Calculated properties

Q: What does r²SCAN ΔSCF on r²SCAN+rVV10 geometries give for a surface Hf atom (bonded to 6 O, and to Cl of the adsorbate; 3.3 Å below the adsorbate-free surface's top heavy atom) beside intact adsorbed GaCl3 on amorphous HfO2 with a surface OH density of 6.7 nm⁻² (surface coverage 0.84 nm⁻²) (remark: its lab check passed, but had no case like this; one small patch, and a learned potential made the glass; a bond of the surface opens; less sure for a transition metal in a compound)?
A: The XPS chemical shift of Hf 4f7/2 from the substrate component is 0.30 eV, the initial-state part of BE(Hf 4f7/2) − BE(substrate Hf 4f7/2) is 0.28 eV and the Hf 4f7/2 core-level shift from the substrate line (final-state part only) is 0.02 eV.